Computed values

When monoclinic Li2TaNbO6 (space group No. 5) is calculated with GGA-PBE (remark: doubtful), the mean electron effective mass is 4.18 m_e.